Simulation summary

AlBiS2 (P2/c); PET-OMat-S (machine-learned potential) (remark: without LO-TO splitting); highest Γ-point phonon frequency 403 1/cm
V4ZnGeC2 (P-6m2); PBEsol; C33 299.6 GPa; C44 128.2 GPa; isotropic Poisson ratio (VRH) 0.240; polycrystalline P-wave velocity 7.221 km s⁻¹; transverse elastic wave velocity in the polycrystal 4.225 km s⁻¹; Debye temperature from elastic wave velocities 616.2 K
TaAuAl (P-62m); MS1; average volume per atom 16.6 Å3/atom
CaAl2C2 (P-3m1); r2SCAN; formation energy from the elements -0.41 eV/atom
Ni3Cu2Ga (P2/m); r2SCAN; density of states N(E) averaged over approximately E_F ± 0.4 eV 0.659 states/eV per atom
Pb4GeSn3 (P2); HSE06; average volume per atom 36.7 Å3/atom
RuPdP (P4/nmm), on the lattice of CoPdP; r2SCAN; mean nearest-neighbour (NN) spacing 2.210 Å; mean distance d_avg of the 4 nearest atoms from the Ru site 2.259 Å
potassium diiodoaurate (P63/mmc); HISS+SOC; C13 7.14 GPa; C33 19.11 GPa; C44 0.69 GPa; isotropic Poisson ratio (VRH) 0.414; polycrystalline P-wave velocity 1.545 km s⁻¹; transverse elastic wave velocity in the polycrystal 0.592 km s⁻¹